DFT results

According to DFT-r2SCAN, Co3Pt5 in Cmmm (remark: doubtful) has an average DOS within approximately ±0.4 eV of the Fermi level of 0.743 states/eV per atom and a spin polarisation in the vicinity of the Fermi level of -39.44 %.
According to DFT (LDA), SnCdK₂S₄ in No. 5 (remark: doubtful: it includes the strain energy of another functional's geometry) has a formation enthalpy of -0.9 eV per atom.
At the DFT-r2SCAN level, the (11-20) surface of BaZrPd2Sb2 in P-3m1 (9.1 Å film) shows a conduction band minimum below the vacuum level of 3.5 eV.
According to r2SCAN+rVV10, the Fe(Ru) defect (site 1 of 2) in Ru₃LaBa₄O₁₂ in No. 166 (1 in 6) (remark: not the ground state; doubtful: the run may have ended in a false, metastable or unconverged electronic or spin state) has an average DOS within approximately ±0.4 eV of the Fermi level of 0.251 states/eV per atom, a spin polarisation in the vicinity of the Fermi level of -91.77 %, a net spin magnetization integrated over the cell of 12 μB and a highest spin magnetic moment among all atomic sites of 1.628 μB.